Compound, Case, Theory, Remark, Free energy of adsorption with harmonic vibrational contributions at 200 °C and 10 Pa [eV], Free energy of adsorption with harmonic vibrational contributions at 300 °C and 10 Pa [eV], Free energy of adsorption with harmonic vibrational contributions at 400 °C and 10 Pa [eV]
Al(CH3CH(CH2)CH3)Br2(ads) on Al3Ta(110) with outermost Al layer, -, r2SCAN+rVV10//rev-vdW-DF2, the same calculation in rev-vdW-DF2 missed its lab check on binding energies, -0.90, -0.61, -0.33
SiO/Mo(321) adsorption system, -, RPBE//rev-vdW-DF2, the same calculation in rev-vdW-DF2 missed its lab check on binding energies, -2.64, -2.39, -2.14
CO2 adsorbed on Si-terminated tetragonal MoSi2(112), -, r2SCAN+rVV10//rev-vdW-DF2, the same calculation in rev-vdW-DF2 missed its lab check on binding energies, 0.28, 0.54, 0.79
AlH2[CH3C(NCH3)2] adsorbate on the (0001) facet of Ru, "Me-amd: N,N'-dimethylacetamidinate", RPBE//rev-vdW-DF2, "the same calculation in rev-vdW-DF2 missed its lab check on binding energies; some starts fell apart, so it may be short-lived", -1.29, -1.02, -0.76
SiF2(CH3)2 adsorbed on W(110), -, rev-vdW-DF2, this method missed its lab check on binding energies, 0.75, 0.99, 1.22
"C2H4–TiSi2(131) adsorption system (Strukturbericht C54 substrate, Si/Ti termination, Miller indices in the a < b < c setting)", -, RPBE//rev-vdW-DF2, the same calculation in rev-vdW-DF2 missed its lab check on binding energies, 0.64, 0.90, 1.17
AlBrCl2 adsorbate on γ-phase TiAl(110) with Al termination, -, rev-vdW-DF2, this method missed its lab check on binding energies, -0.72, -0.46, -0.20
"Al(N(CH3)2)2(2,4-pentanedionate) adsorbed on a (111)-oriented Al3Sc substrate with a mixed Al/Sc terminating layer", acac: acetylacetonate, rev-vdW-DF2, this method missed its lab check on binding energies, -0.43, -0.09, 0.25
SiClI3* on Si-terminated IrSi(011) (setting with b < a < c), -, r2SCAN+rVV10//rev-vdW-DF2, "the same calculation in rev-vdW-DF2 missed its lab check on binding energies; some starts fell apart, so it may be short-lived", 0.38, 0.64, 0.90
Co(iPr-amd)2 adsorbed on Co/Si-terminated CoSi2(110), "iPr-amd: N,N'-diisopropylacetamidinate", rev-vdW-DF2, this method missed its lab check on binding energies, -0.91, -0.52, -0.15
RhH(PF3)4/Rh(111) adsorption system, -, rev-vdW-DF2, "this method missed its lab check on binding energies; an adsorbed state has a lower form, perhaps behind a barrier", 0.32, 0.63, 0.94
H2O adsorbed on Si-terminated PtSi(011) (axes b < a < c), -, optB88-vdW//rev-vdW-DF2, the same calculation in rev-vdW-DF2 missed its lab check on binding energies, 0.61, 0.82, 1.04